{"compound": "amorphous In-Ga-Zn-O (In:Ga:Zn = 2:3:1)", "system": "O atom (bonded to 2 In and 2 Ga; 3.19 Å from the defect) at interstitial H (charge -1; as a hydroxyl; nearest metals In at 2.3 Å, Ga at 2.5 Å, Ga at 2.6 Å, Ga at 2.7 Å and Zn at 3.0 Å)", "method": "r2SCAN meta-GGA", "remark": "not checked against measurements; a learned potential made the glass; metals trap two of the electrons, and in HSE06 such forms are almost never as stable as charge +1; includes a lasting rearrangement of the glass; without the cell's charged background, about 0.2 eV higher per unit of positive charge; with the core hole its sign may differ", "O 1s BE shift (initial state only) vs. mean O BE of the defect-free film [eV]": 0.05, "O 1s BE shift (initial state only, same atom, defective minus pristine) [eV]": 0.10}
{"compound": "In-Ga-O in the amorphous phase (In:Ga at. ratio 2:1)", "system": "O atom (of a hydroxyl; neighbours In at 2.09 Å (which has 5 O), In at 2.12 Å (6 O); H at 0.981 Å; 0.98 Å from the defect) at an O vacancy holding two H (charge +2; as one H on metal and a hydroxyl; the missing O was bonded to 2 In and 2 Ga; nearest metals Ga at 1.9 Å, In at 2.2 Å, In at 2.3 Å, Ga at 3.3 Å and Ga at 3.5 Å)", "method": "r2SCAN meta-GGA", "remark": "not checked against measurements; a learned potential made the glass; without the cell's charged background, about 0.2 eV higher per unit of positive charge; with the core hole its sign may differ", "O 1s BE shift (initial state only) vs. mean O BE of the defect-free film [eV]": 0.77, "O 1s BE shift (initial state only, same atom, defective minus pristine) [eV]": 0.88}
{"compound": "In-Zn-O in the amorphous phase (In:Zn at. ratio 2:1)", "system": "O atom (bonded to 4 In; 3.23 Å from the defect) at interstitial H (charge -1; as a hydroxyl; nearest metals Zn at 2.4 Å, In at 2.6 Å, In at 2.7 Å, Zn at 2.8 Å and In at 2.9 Å)", "method": "r2SCAN meta-GGA", "remark": "not checked against measurements; a learned potential made the glass; it may ionize in a larger cell; metals trap two of the electrons, and in HSE06 such forms are almost never as stable as charge +1; includes a lasting rearrangement of the glass; without the cell's charged background, about 0.2 eV higher per unit of positive charge; with the core hole its sign may differ", "O 1s BE shift (initial state only) vs. mean O BE of the defect-free film [eV]": 0.34, "O 1s BE shift (initial state only, same atom, defective minus pristine) [eV]": 0.23}
{"compound": "Ga-Zn-O in the amorphous phase (Ga:Zn at. ratio 1:2)", "system": "O atom (bonded to 2 Ga and 2 Zn; 2.98 Å from the defect) at an O vacancy holding one H (charge +1; as H on metal; the missing O was bonded to 2 Ga and 1 Zn; nearest metals Zn at 1.9 Å, Ga at 2.0 Å, Ga at 2.4 Å, Zn at 3.2 Å and Ga at 3.3 Å)", "method": "r2SCAN meta-GGA", "remark": "not checked against measurements; a learned potential made the glass; without the cell's charged background, about 0.2 eV higher per unit of positive charge; with the core hole its sign may differ", "O 1s BE shift (initial state only) vs. mean O BE of the defect-free film [eV]": 0.04, "O 1s BE shift (initial state only, same atom, defective minus pristine) [eV]": 0.13}
{"compound": "In-Zn-O in the amorphous phase (In:Zn at. ratio 1:5)", "system": "O atom (bonded to 2 In and 3 Zn; 3.89 Å from the defect) at interstitial H (charge +1; as a hydroxyl; nearest metals Zn at 2.3 Å, Zn at 2.4 Å, Zn at 2.5 Å, Zn at 2.6 Å and Zn at 3.1 Å)", "method": "r2SCAN meta-GGA", "remark": "not checked against measurements; a learned potential made the glass; without the cell's charged background, about 0.2 eV higher per unit of positive charge; with the core hole its sign may differ", "O 1s BE shift (initial state only) vs. mean O BE of the defect-free film [eV]": 0.07, "O 1s BE shift (initial state only, same atom, defective minus pristine) [eV]": 0.03}
{"compound": "amorphous Ga-Zn oxide (Ga:Zn = 1:1)", "system": "O atom (bonded to 2 Ga and 2 Zn; 3.34 Å from the defect) at an O vacancy (charge 0; the missing O was bonded to 2 Ga and 1 Zn; nearest metals Zn at 1.5 Å, Ga at 1.6 Å, Ga at 2.5 Å, Zn at 3.0 Å and Ga at 3.3 Å)", "method": "r2SCAN meta-GGA", "remark": "not checked against measurements; a learned potential made the glass; with the core hole its sign may differ", "O 1s BE shift (initial state only) vs. mean O BE of the defect-free film [eV]": 0.43, "O 1s BE shift (initial state only, same atom, defective minus pristine) [eV]": -0.48}
{"compound": "In-Zn-O in the amorphous phase (In:Zn at. ratio 1:2)", "system": "O atom (bonded to 1 In and 3 Zn; 3.26 Å from the defect) at an O vacancy (charge 0; the missing O was bonded to 4 Zn; nearest metals Zn at 1.4 Å, Zn at 1.6 Å, Zn at 1.7 Å, Zn at 2.3 Å and Zn at 3.1 Å)", "method": "r2SCAN meta-GGA", "remark": "not checked against measurements; a learned potential made the glass; with the core hole its sign may differ", "O 1s BE shift (initial state only) vs. mean O BE of the defect-free film [eV]": -0.44, "O 1s BE shift (initial state only, same atom, defective minus pristine) [eV]": 0.06}
{"compound": "amorphous In-Ga-Zn-O (In:Ga:Zn = 2:1:2)", "system": "O atom (bonded to 2 In and 2 Ga; 2.79 Å from the defect) at interstitial H (charge -1; as a hydroxyl; nearest metals In at 2.6 Å, In at 2.6 Å, Zn at 2.8 Å, In at 2.9 Å and Zn at 3.1 Å)", "method": "r2SCAN meta-GGA", "remark": "not checked against measurements; a learned potential made the glass; it may ionize in a larger cell; metals trap two of the electrons, and in HSE06 such forms are almost never as stable as charge +1; without the cell's charged background, about 0.2 eV higher per unit of positive charge; with the core hole its sign may differ", "O 1s BE shift (initial state only) vs. mean O BE of the defect-free film [eV]": -0.14, "O 1s BE shift (initial state only, same atom, defective minus pristine) [eV]": -0.11}
{"compound": "In-Zn-O in the amorphous phase (In:Zn at. ratio 1:1)", "system": "O atom (bonded to 4 In; 3.73 Å from the defect) at an O vacancy (charge +2; the missing O was bonded to 2 In and 2 Zn; nearest metals Zn at 2.1 Å, In at 2.3 Å, Zn at 2.5 Å, In at 3.0 Å and In at 3.6 Å)", "method": "r2SCAN meta-GGA", "remark": "not checked against measurements; a learned potential made the glass; includes a lasting rearrangement of the glass; without the cell's charged background, about 0.2 eV higher per unit of positive charge; with the core hole its sign may differ", "O 1s BE shift (initial state only) vs. mean O BE of the defect-free film [eV]": 0.34, "O 1s BE shift (initial state only, same atom, defective minus pristine) [eV]": -0.16}
{"compound": "amorphous In-Ga-Zn-O (In:Ga:Zn = 1:4:1)", "system": "O atom (bonded to 2 In and 1 Ga; 3.76 Å from the defect) at interstitial H (charge -1; as H on metal; nearest metals In at 1.8 Å, In at 3.0 Å, Ga at 3.1 Å, Ga at 3.2 Å and Ga at 3.2 Å)", "method": "r2SCAN meta-GGA", "remark": "not checked against measurements; a learned potential made the glass; usually not the lowest form at this charge; includes a lasting rearrangement of the glass; without the cell's charged background, about 0.2 eV higher per unit of positive charge; with the core hole its sign may differ", "O 1s BE shift (initial state only) vs. mean O BE of the defect-free film [eV]": -0.16, "O 1s BE shift (initial state only, same atom, defective minus pristine) [eV]": -0.29}
{"compound": "amorphous In-Ga-Zn oxide (In:Ga:Zn = 1:1:2)", "system": "O atom (bonded to 1 In, 1 Ga and 2 Zn; 2.76 Å from the defect) at two interstitial H from a split H2 (charge 0; as one H on metal and a hydroxyl; the metals nearest to either H are Zn at 1.6 Å, Zn at 2.5 Å, In at 2.6 Å, In at 2.6 Å and In at 2.8 Å)", "method": "r2SCAN meta-GGA", "remark": "not checked against measurements; a learned potential made the glass; with the core hole its sign may differ", "O 1s BE shift (initial state only) vs. mean O BE of the defect-free film [eV]": 0.33, "O 1s BE shift (initial state only, same atom, defective minus pristine) [eV]": -0.29}
{"compound": "In-Ga-O in the amorphous phase (In:Ga at. ratio 3:1)", "system": "O atom (bonded to 1 In and 2 Ga; 3.85 Å from the defect) at an O vacancy (charge 0; the missing O was bonded to 3 In and 1 Ga; nearest metals Ga at 1.6 Å, In at 2.0 Å, In at 2.3 Å, In at 2.7 Å and Ga at 3.4 Å)", "method": "r2SCAN meta-GGA", "remark": "not checked against measurements; a learned potential made the glass; it may ionize in a larger cell; with the core hole its sign may differ", "O 1s BE shift (initial state only) vs. mean O BE of the defect-free film [eV]": 0.49, "O 1s BE shift (initial state only, same atom, defective minus pristine) [eV]": 0.06}
{"compound": "Ga-Zn-O in the amorphous phase (Ga:Zn at. ratio 5:1)", "system": "O atom (bonded to 3 Ga; 2.74 Å from the defect) at an O vacancy (charge +2; the missing O was bonded to 3 Ga; nearest metals Ga at 2.0 Å, Ga at 2.1 Å, Ga at 2.7 Å, Ga at 2.7 Å and Zn at 3.2 Å)", "method": "r2SCAN meta-GGA", "remark": "not checked against measurements; a learned potential made the glass; without the cell's charged background, about 0.2 eV higher per unit of positive charge; with the core hole its sign may differ", "O 1s BE shift (initial state only) vs. mean O BE of the defect-free film [eV]": 0.11, "O 1s BE shift (initial state only, same atom, defective minus pristine) [eV]": 0.21}
{"compound": "Ga-Zn-O in the amorphous phase (Ga:Zn at. ratio 1:5)", "system": "O atom (bonded to 4 Zn; to 5 Zn without the defect; 2.56 Å from the defect) at an O vacancy (charge 0; the missing O was bonded to 1 Ga and 2 Zn; nearest metals Zn at 1.6 Å, Zn at 1.6 Å, Ga at 2.4 Å, Zn at 2.7 Å and Zn at 2.8 Å)", "method": "r2SCAN meta-GGA", "remark": "not checked against measurements; a learned potential made the glass; with the core hole its sign may differ", "O 1s BE shift (initial state only) vs. mean O BE of the defect-free film [eV]": 0.20, "O 1s BE shift (initial state only, same atom, defective minus pristine) [eV]": 0.02}
{"compound": "Ga-Zn-O in the amorphous phase (Ga:Zn at. ratio 2:1)", "system": "O atom (bonded to 1 Ga and 3 Zn; 3.26 Å from the defect) at interstitial H (charge -1; as a hydroxyl; nearest metals Ga at 2.4 Å, Zn at 2.5 Å, Ga at 2.7 Å, Zn at 2.8 Å and Ga at 2.9 Å)", "method": "r2SCAN meta-GGA", "remark": "not checked against measurements; a learned potential made the glass; metals trap two of the electrons; includes a lasting rearrangement of the glass; without the cell's charged background, about 0.2 eV higher per unit of positive charge; with the core hole its sign may differ", "O 1s BE shift (initial state only) vs. mean O BE of the defect-free film [eV]": 0.20, "O 1s BE shift (initial state only, same atom, defective minus pristine) [eV]": 0.13}
{"compound": "amorphous In-Ga-Zn-O (In:Ga:Zn = 5:1:3)", "system": "O atom (bonded to 4 In; 2.56 Å from the defect) at an O vacancy holding one H (charge -1; as H on metal; the missing O was bonded to 3 In and 1 Zn; nearest metals In at 1.6 Å, In at 2.0 Å, Zn at 2.1 Å, In at 2.7 Å and In at 3.4 Å)", "method": "r2SCAN meta-GGA", "remark": "not checked against measurements; a learned potential made the glass; it may ionize in a larger cell; metals trap two of the electrons, and in HSE06 such forms are almost never as stable as charge +1; without the cell's charged background, about 0.2 eV higher per unit of positive charge; with the core hole its sign may differ", "O 1s BE shift (initial state only) vs. mean O BE of the defect-free film [eV]": 0.35, "O 1s BE shift (initial state only, same atom, defective minus pristine) [eV]": -0.17}
{"compound": "amorphous In-Ga-Zn-O (In:Ga:Zn = 1:1:4)", "system": "O atom (bonded to 1 Ga and 2 Zn; to 1 Ga and 3 Zn without the defect; 3.51 Å from the defect) at an O vacancy with one H 4.2 Å away (charge -1; as H on metal; the missing O was bonded to 4 Zn; the metals nearest to the vacant site are Zn at 1.5 Å, Zn at 1.7 Å, In at 2.1 Å, Zn at 2.7 Å and Zn at 3.3 Å)", "method": "r2SCAN meta-GGA", "remark": "not checked against measurements; a learned potential made the glass; it may ionize in a larger cell; metals trap two of the electrons, and in HSE06 such forms are almost never as stable as charge +1; without the cell's charged background, about 0.2 eV higher per unit of positive charge; with the core hole its sign may differ", "O 1s BE shift (initial state only) vs. mean O BE of the defect-free film [eV]": 0.14, "O 1s BE shift (initial state only, same atom, defective minus pristine) [eV]": -0.67}
{"compound": "amorphous In-Zn oxide (In:Zn = 5:1)", "system": "O atom (bonded to 3 In; to 4 In and 1 Zn without the defect; 1.53 Å from the defect) at interstitial H (charge -1; as a hydroxyl; nearest metals Zn at 2.2 Å, In at 2.4 Å, In at 2.5 Å, In at 2.7 Å and In at 3.1 Å)", "method": "r2SCAN meta-GGA", "remark": "not checked against measurements; a learned potential made the glass; the structure isn't a minimum in HSE06; it may ionize in a larger cell; metals trap two of the electrons, and in HSE06 such forms are almost never as stable as charge +1; includes a lasting rearrangement of the glass; without the cell's charged background, about 0.2 eV higher per unit of positive charge; with the core hole its sign may differ", "O 1s BE shift (initial state only) vs. mean O BE of the defect-free film [eV]": 0.06, "O 1s BE shift (initial state only, same atom, defective minus pristine) [eV]": -0.12}
{"compound": "In-Ga-O in the amorphous phase (In:Ga at. ratio 1:2)", "system": "O atom (neighbours Ga at 1.85 Å (which has 4 O), Ga at 1.92 Å (4 O), In at 2.11 Å (5 O); 2.26 Å from the defect) at an O vacancy (charge +2; the missing O was bonded to 1 In and 2 Ga; nearest metals Ga at 2.0 Å, Ga at 2.3 Å, In at 2.5 Å, Ga at 2.9 Å and Ga at 3.1 Å)", "method": "r2SCAN meta-GGA", "remark": "not checked against measurements; a learned potential made the glass; without the cell's charged background, about 0.2 eV higher per unit of positive charge; with the core hole its sign may differ", "O 1s BE shift (initial state only) vs. mean O BE of the defect-free film [eV]": 0.53, "O 1s BE shift (initial state only, same atom, defective minus pristine) [eV]": 1.03}
{"compound": "amorphous In-Ga oxide (In:Ga = 1:1)", "system": "O atom (bonded to 1 In and 2 Ga; 2.87 Å from the defect) at an O vacancy with one H 2.1 Å away (charge -1; as H on metal; the missing O was bonded to 2 In and 1 Ga; the metals nearest to the vacant site are Ga at 1.6 Å, In at 2.0 Å, In at 2.2 Å, In at 3.7 Å and Ga at 3.7 Å)", "method": "r2SCAN meta-GGA", "remark": "not checked against measurements; a learned potential made the glass; it may ionize in a larger cell; metals trap two of the electrons, and in HSE06 such forms are almost never as stable as charge +1; without the cell's charged background, about 0.2 eV higher per unit of positive charge; with the core hole its sign may differ", "O 1s BE shift (initial state only) vs. mean O BE of the defect-free film [eV]": 0.36, "O 1s BE shift (initial state only, same atom, defective minus pristine) [eV]": 0.01}
{"compound": "glassy Ga2O3", "system": "O atom (bonded to 3 Ga; 2.81 Å from the defect) at an O vacancy with one H 3.0 Å away (charge -1; as H on metal; the missing O was bonded to 3 Ga; the metals nearest to the vacant site are Ga at 1.0 Å, Ga at 1.8 Å, Ga at 2.5 Å, Ga at 3.0 Å and Ga at 3.2 Å)", "method": "r2SCAN meta-GGA", "remark": "not checked against measurements; a learned potential made the glass; metals trap two of the electrons; includes a lasting rearrangement of the glass; without the cell's charged background, about 0.2 eV higher per unit of positive charge; with the core hole its sign may differ", "O 1s BE shift (initial state only) vs. mean O BE of the defect-free film [eV]": 0.05, "O 1s BE shift (initial state only, same atom, defective minus pristine) [eV]": -0.41}
{"compound": "amorphous In-Ga-Zn-O (In:Ga:Zn = 1:3:2)", "system": "O atom (bonded to 1 In and 2 Zn; 2.88 Å from the defect) at interstitial H (charge +1; as a hydroxyl; nearest metals Ga at 2.4 Å, Zn at 2.6 Å, Ga at 2.7 Å, Ga at 2.9 Å and Zn at 3.0 Å)", "method": "r2SCAN meta-GGA", "remark": "not checked against measurements; a learned potential made the glass; without the cell's charged background, about 0.2 eV higher per unit of positive charge; with the core hole its sign may differ", "O 1s BE shift (initial state only) vs. mean O BE of the defect-free film [eV]": -0.47, "O 1s BE shift (initial state only, same atom, defective minus pristine) [eV]": 0.24}
{"compound": "glassy InGaZnO4", "system": "O atom (bonded to 3 In and 1 Zn; 3.11 Å from the defect) at an O vacancy holding one H (charge -1; as H on metal; the missing O was bonded to 1 In and 2 Ga; nearest metals Ga at 1.7 Å, Ga at 1.8 Å, In at 2.4 Å, Zn at 2.8 Å and Zn at 3.2 Å)", "method": "r2SCAN meta-GGA", "remark": "not checked against measurements; a learned potential made the glass; metals trap two of the electrons, and in HSE06 such forms are almost never as stable as charge +1; without the cell's charged background, about 0.2 eV higher per unit of positive charge; with the core hole its sign may differ", "O 1s BE shift (initial state only) vs. mean O BE of the defect-free film [eV]": -0.46, "O 1s BE shift (initial state only, same atom, defective minus pristine) [eV]": -0.19}
{"compound": "amorphous In-Ga-Zn-O (In:Ga:Zn = 3:1:1)", "system": "O atom (bonded to 3 In and 1 Ga; 3.02 Å from the defect) at an O vacancy holding one H (charge +1; as H on metal; the missing O was bonded to 3 In and 1 Zn; nearest metals In at 2.1 Å, In at 2.2 Å, Zn at 2.6 Å, In at 2.7 Å and Zn at 2.9 Å)", "method": "r2SCAN meta-GGA", "remark": "not checked against measurements; a learned potential made the glass; without the cell's charged background, about 0.2 eV higher per unit of positive charge; with the core hole its sign may differ", "O 1s BE shift (initial state only) vs. mean O BE of the defect-free film [eV]": 0.39, "O 1s BE shift (initial state only, same atom, defective minus pristine) [eV]": 0.07}